DFT results

Within DFT (r2SCAN), Sc$_4$CSe$_3$ (Cmmm) is found to have a ΔE$_f$ of -1.6 eV atom⁻¹.